At the PET-MAD-S 1.6 (machine-learned potential) level, Cu$_3$Fr$_3$Sb$_2$ (R$\bar{3}$m) shows an elastic stiffness constant C$_{44}$ of 6.55 GPa, a max. Γ phonon freq. (computed cell) of 240.4 1/cm, a ν$_H$ of 0.405, a longitudinal wave velocity of the polycrystalline aggregate of 2.152 km s⁻¹, a polycrystalline shear wave velocity of 0.860 km s⁻¹ and an elastic-constant Debye temperature T$_D$ of 88.23 K.
At the MACE-MPA-0 (machine-learned potential) level, TaVMo (P4/nmm) shows an elastic stiffness constant C$_{44}$ of 22.29 GPa, a ν$_H$ of 0.403, a longitudinal wave velocity of the polycrystalline aggregate of 5.148 km s⁻¹, a polycrystalline shear wave velocity of 2.075 km s⁻¹ and an elastic-constant Debye temperature T$_D$ of 278.0 K.
According to SevenNet-l3i5 (machine-learned potential), W2Mo5C7 (P-6m2) has an elastic stiffness constant C$_{44}$ of 151.7 GPa and a ν$_H$ of 0.312.
According to MACE-MPA-0 (machine-learned potential), Pb2SnSSe2 (P-3m1) has an elastic stiffness constant C$_{44}$ of 33.14 GPa, a ν$_H$ of 0.301, a longitudinal wave velocity of the polycrystalline aggregate of 3.251 km s⁻¹, a polycrystalline shear wave velocity of 1.736 km s⁻¹ and an elastic-constant Debye temperature T$_D$ of 189.2 K.
At the MACE-MPA-0 (machine-learned potential) level, TaNiSi (R-3m) shows an elastic stiffness constant C$_{44}$ of 36.25 GPa, a ν$_H$ of 0.426, a longitudinal wave velocity of the polycrystalline aggregate of 4.633 km s⁻¹, a polycrystalline shear wave velocity of 1.660 km s⁻¹ and an elastic-constant Debye temperature T$_D$ of 226.0 K.
According to MACE-MPA-0 (machine-learned potential), AlSc$_6$N$_7$ (I4/mmm) has an elastic stiffness constant C$_{44}$ of 170.4 GPa and a ν$_H$ of 0.190.
According to PBEsol, MgHfCuZn (F-43m) has an elastic stiffness constant C$_{44}$ of 77.78 GPa, a ν$_H$ of 0.279, a longitudinal wave velocity of the polycrystalline aggregate of 4.570 km s⁻¹, a polycrystalline shear wave velocity of 2.531 km s⁻¹ and an elastic-constant Debye temperature T$_D$ of 332.8 K.
According to PBEsol, NiCuAl (I4mm) has an elastic stiffness constant C$_{44}$ of 116.9 GPa.
At the MACE-MPA-0 (machine-learned potential) level, CsPbCl2Br (P4/mbm) shows an elastic stiffness constant C$_{44}$ of 6.63 GPa, a ν$_H$ of 0.280, a longitudinal wave velocity of the polycrystalline aggregate of 2.622 km s⁻¹, a polycrystalline shear wave velocity of 1.448 km s⁻¹ and an elastic-constant Debye temperature T$_D$ of 142.6 K.
At the PET-OMAD-S (machine-learned potential) level, CaPd4Zn2 (I4/mmm) shows an elastic stiffness constant C$_{44}$ of 28.53 GPa, a max. Γ phonon freq. (computed cell) of 224.2 1/cm and a ν$_H$ of 0.404.
At the MACE-MPA-0 (machine-learned potential) level, Ni$_7$Fe$_5$Mn$_2$ (P4/mmm) shows an elastic stiffness constant C$_{44}$ of 118.7 GPa and a ν$_H$ of 0.268.
At the PET-OMat-S (machine-learned potential) level, CoLa$_2$Ba (R3m) shows an elastic stiffness constant C$_{44}$ of 10.52 GPa, a ν$_H$ of 0.267, a longitudinal wave velocity of the polycrystalline aggregate of 2.473 km s⁻¹, a polycrystalline shear wave velocity of 1.395 km s⁻¹ and an elastic-constant Debye temperature T$_D$ of 138.1 K.
At the PET-MAD-S 1.6 (machine-learned potential) level, MgSc2Au (P4/mmm) shows an elastic stiffness constant C$_{44}$ of 63.33 GPa and a ν$_H$ of 0.281.
According to PET-OMat-S (machine-learned potential), Ag2Cu7 (P-31m) has an elastic stiffness constant C$_{44}$ of 33.19 GPa, a ν$_H$ of 0.372, a longitudinal wave velocity of the polycrystalline aggregate of 4.322 km s⁻¹, a polycrystalline shear wave velocity of 1.951 km s⁻¹ and an elastic-constant Debye temperature T$_D$ of 276.9 K.
At the MACE-MPA-0 (machine-learned potential) level, Ga$_6$PdPtBa$_2$ (R$\bar{3}$m) shows an elastic stiffness constant C$_{44}$ of 26.22 GPa, a ν$_H$ of 0.399, a longitudinal wave velocity of the polycrystalline aggregate of 3.370 km s⁻¹, a polycrystalline shear wave velocity of 1.381 km s⁻¹ and an elastic-constant Debye temperature T$_D$ of 162.9 K.
According to PET-OMAD-S (machine-learned potential), GaAl$_2$In$_5$Ba$_2$ (P$\bar{4}$m2) has an elastic stiffness constant C$_{44}$ of 1.96 GPa, a max. Γ phonon freq. (computed cell) of 273.5 1/cm, a ΔH$_{mix}$ relative to Ba$_2$In$_5$Al$_3$ (P$\bar{4}$m2) and Ba$_2$In$_5$Ga$_3$ (P$\bar{4}$m2) of -1.472 meV atom⁻¹ and a ν$_H$ of 0.417.
At the MACE-MPA-0 (machine-learned potential) level, BiSrK (P6$_3$/mmc) shows an elastic stiffness constant C$_{44}$ of 15.60 GPa, a ν$_H$ of 0.256, a longitudinal wave velocity of the polycrystalline aggregate of 2.730 km s⁻¹, a polycrystalline shear wave velocity of 1.564 km s⁻¹ and an elastic-constant Debye temperature T$_D$ of 154.7 K.
According to SevenNet-0 (machine-learned potential), ilmenite lithium niobate has an elastic stiffness constant C$_{44}$ of 19.11 GPa, a ν$_H$ of 0.320, a longitudinal wave velocity of the polycrystalline aggregate of 5.283 km s⁻¹, a polycrystalline shear wave velocity of 2.721 km s⁻¹ and an elastic-constant Debye temperature T$_D$ of 399.7 K. When LiNbO3 (R3c) is measured, the Poisson's ratio is 0.25, the longitudinal speed of sound is 7.4 km/s, the transverse speed of sound is 3.57 km/s and the Debye temperature is 560 K (calorimetric, approximate; same value from elastic constants).
At the PET-MAD-S 1.6 (machine-learned potential) level, Ga$_2$Ti$_2$Mg (P4/mbm) shows an elastic stiffness constant C$_{44}$ of 99.79 GPa, a ν$_H$ of 0.264, a longitudinal wave velocity of the polycrystalline aggregate of 5.677 km s⁻¹, a polycrystalline shear wave velocity of 3.216 km s⁻¹ and an elastic-constant Debye temperature T$_D$ of 415.2 K.
According to PET-OMat-S (machine-learned potential), CuNiF$_6$ (R$\bar{3}$) has an elastic stiffness constant C$_{44}$ of 51.30 GPa, a ν$_H$ of 0.155, a longitudinal wave velocity of the polycrystalline aggregate of 4.560 km s⁻¹, a polycrystalline shear wave velocity of 2.914 km s⁻¹ and an elastic-constant Debye temperature T$_D$ of 419.5 K.
According to PET-MAD-S 1.6 (machine-learned potential), Ga$_2$V$_5$Si (I4/mcm) has an elastic stiffness constant C$_{44}$ of 88.46 GPa and a ν$_H$ of 0.254.
At the MACE-MPA-0 (machine-learned potential) level, Mo$_2$Ta$_5$ (I4/mmm) shows an elastic stiffness constant C$_{44}$ of 42.32 GPa, a ν$_H$ of 0.386, a longitudinal wave velocity of the polycrystalline aggregate of 4.574 km s⁻¹, a polycrystalline shear wave velocity of 1.974 km s⁻¹ and an elastic-constant Debye temperature T$_D$ of 255.9 K.
According to PET-OMat-S (machine-learned potential), Ga$_2$Ir$_3$Fe (P4/mmm) has an elastic stiffness constant C$_{44}$ of 90.73 GPa, a ν$_H$ of 0.351, a longitudinal wave velocity of the polycrystalline aggregate of 4.625 km s⁻¹, a polycrystalline shear wave velocity of 2.218 km s⁻¹ and an elastic-constant Debye temperature T$_D$ of 307.4 K.
At the PET-OMat-S (machine-learned potential) level, PdCo$_2$Si$_2$ (P4/mbm) shows an elastic stiffness constant C$_{44}$ of 72.12 GPa, a ν$_H$ of 0.306, a longitudinal wave velocity of the polycrystalline aggregate of 6.402 km s⁻¹, a polycrystalline shear wave velocity of 3.386 km s⁻¹ and an elastic-constant Debye temperature T$_D$ of 493.9 K.
According to SevenNet-0 (machine-learned potential), Ga$_2$Pt$_3$Sr (P6/mmm) has an elastic stiffness constant C$_{44}$ of 35.11 GPa, a ν$_H$ of 0.386, a longitudinal wave velocity of the polycrystalline aggregate of 3.843 km s⁻¹, a polycrystalline shear wave velocity of 1.657 km s⁻¹ and an elastic-constant Debye temperature T$_D$ of 209.1 K.
According to PET-MAD-S 1.6 (machine-learned potential), Ca$_2$RaAs$_2$ (P$\bar{3}$m1) has an elastic stiffness constant C$_{44}$ of 24.84 GPa, a ν$_H$ of 0.268, a longitudinal wave velocity of the polycrystalline aggregate of 3.933 km s⁻¹, a polycrystalline shear wave velocity of 2.216 km s⁻¹ and an elastic-constant Debye temperature T$_D$ of 225.5 K.
At the PET-OMat-S (machine-learned potential) level, ZnCaBa$_4$ (P4/mmm) shows an elastic stiffness constant C$_{44}$ of 8.26 GPa, a ν$_H$ of 0.245, a longitudinal wave velocity of the polycrystalline aggregate of 2.349 km s⁻¹, a polycrystalline shear wave velocity of 1.365 km s⁻¹ and an elastic-constant Debye temperature T$_D$ of 122.1 K.
At the PET-OMat-S (machine-learned potential) level, NbZr$_2$Sb (P4/mmm) shows an elastic stiffness constant C$_{44}$ of 42.58 GPa, a ν$_H$ of 0.318, a longitudinal wave velocity of the polycrystalline aggregate of 4.794 km s⁻¹, a polycrystalline shear wave velocity of 2.475 km s⁻¹ and an elastic-constant Debye temperature T$_D$ of 297.8 K.
According to MACE-MPA-0 (machine-learned potential), Sc$_2$Ge (P4/nmm) has an elastic stiffness constant C$_{44}$ of 42.14 GPa, a ν$_H$ of 0.231, a longitudinal wave velocity of the polycrystalline aggregate of 5.538 km s⁻¹, a polycrystalline shear wave velocity of 3.274 km s⁻¹ and an elastic-constant Debye temperature T$_D$ of 393.0 K.
According to MACE-MPA-0 (machine-learned potential), Sr3PtAl3Sn2 (P-62m) has an elastic stiffness constant C$_{44}$ of 43.08 GPa, a max. Γ phonon freq. (computed cell) of 266.1 1/cm, a ν$_H$ of 0.277, a longitudinal wave velocity of the polycrystalline aggregate of 3.954 km s⁻¹, a polycrystalline shear wave velocity of 2.196 km s⁻¹ and an elastic-constant Debye temperature T$_D$ of 246.7 K.
At the MACE-MPA-0 (machine-learned potential) level, SrCa3Mg4 (P4/mmm) shows an elastic stiffness constant C$_{44}$ of 23.28 GPa and a ν$_H$ of 0.242.
At the SevenNet-0 (machine-learned potential) level, Ru$_3$Ti$_2$Sb$_2$ (R3m) shows an elastic stiffness constant C$_{44}$ of 21.95 GPa, a ν$_H$ of 0.419, a longitudinal wave velocity of the polycrystalline aggregate of 4.762 km s⁻¹, a polycrystalline shear wave velocity of 1.779 km s⁻¹ and an elastic-constant Debye temperature T$_D$ of 232.4 K.